| Formula | System | Method | Remark | Result |
|---|---|---|---|---|
| ZrO2(001) (monoclinic phase, bare surface) | etch step COF2(g) → COF (on 1 O and 1 Zr) + F (on 2 Zr), with the surface's Zr-O and Zr-O formed, and Zr-O parted (COF2 breaking its C-F bond), in-plane supercell area: 1.07 nm2 | HSE06-D3(BJ)//r2SCAN+rVV10 | not checked against measurements; the surface is metastable, as it has a lower form | adsorption energy before reaction (negative if bound) -0.56 eV; reaction energy (from the separated reactants to the product) -3.64 eV |
| hydroxylated wz-ZnO(0001) with 5.6 bridging OH per nm² | reaction OH* + NH3 → NH2* + H2O (surface group's replacement), 1.08 nm² simulation cell | rev-vdW-DF2//r2SCAN+rVV10 | not checked against measurements; the polar slab has an unscreened field | adsorption energy before reaction (negative if bound) -1.06 eV |
| OH-terminated α-cristobalite SiO2(101) with 4.9 OH nm⁻² as single silanols | reaction Si-O-H* + GaMe3 → Si-O-GaMe2* + CH4 (next cycle's ligand exchange; following O-H* + SiCl4 → O-SiCl3* + HCl and then O-SiCl3* + H2O → O-SiCl2(OH)* + HCl and then O-SiCl2(OH)* + H2O → O-SiCl(OH)2* + HCl and then O-SiCl(OH)2* + H2O → O-Si(OH)3* + HCl; the grafted Si is bonded to one O of the surface), computational cell spanning 1.63 nm^2 | rev-vdW-DF2//r2SCAN+rVV10 | not checked against measurements | adsorption energy before reaction (negative if bound) -0.70 eV; reaction energy (from the separated reactants to the separated products) -1.39 eV; reaction energy (from the separated reactants to the separated products, at the best site found) -1.64 eV; reaction energy (from the separated reactants to the adsorbed products, before desorption) -1.49 eV; desorption energy of the gaseous product 0.10 eV |
| (001)-oriented silicon with a clean 2×1 surface | reaction SiH3Cl(g) → SiH2Cl* + H* (dissociative adsorption) at facing atoms of two dimer rows (bare Si and bare Si), computational cell spanning 2.36 nm^2 | rev-vdW-DF2//r2SCAN+rVV10 | not checked against measurements | adsorption energy before reaction (negative if bound) -0.53 eV |
| bare GaAs(001)-β2(2×4) | reaction PH2C(CH3)3(g) → PHC(CH3)3* + H* (dissociative adsorption) at the two atoms of one dimer (bare As and bare As), dimer in the top layer, surface cell of 2.55 nm² | HSE06-D3(BJ)//r2SCAN+rVV10 | not checked against measurements; the adsorbed state is at another site | adsorption energy before reaction (negative if bound) -1.60 eV |
| bare Ge(111), with adatoms and rest atoms (2×2) | etch step CH3Cl(g) → CH3 (on 1 Ge) + Cl (on 1 Ge) (CH3Cl breaking its C-Cl bond), lateral cell size: 1.66 nm² | rev-vdW-DF2//r2SCAN+rVV10 | not checked against measurements | adsorption energy before reaction (negative if bound) -0.35 eV; reaction energy (from the separated reactants to the product) -1.72 eV |
| hydroxylated rutile-SnO2(110) carrying 4.7 terminal OH nm⁻² and 4.7 bridging OH nm⁻² | reaction O-H* + Sn(OMe)4 → O-Sn(OMe)3* + MeOH (first ligand exchange), 1.29 nm² simulation cell | RPBE//r2SCAN+rVV10 | not checked against measurements; other bonds change too; sensitive to the slab's thickness | adsorption energy before reaction (negative if bound) 0.19 eV; reaction energy (from the separated reactants to the separated products) 0.39 eV; reaction energy (from the separated reactants to the adsorbed products, before desorption) 0.55 eV; desorption energy of the gaseous product -0.17 eV |
| H-terminated Si(001)-(2×1) | reaction CH3(g) + H* → CH4(g) (abstraction by a radical) at a surface Ge atom next to Ge, computational cell spanning 2.36 nm^2 | rev-vdW-DF2//r2SCAN+rVV10 | not checked against measurements | adsorption energy before reaction (negative if bound) -0.14 eV; reaction energy (from the separated reactants to the separated products) -1.62 eV; reaction energy (from the separated reactants to the adsorbed products, before desorption) -1.75 eV; desorption energy of the gaseous product 0.13 eV |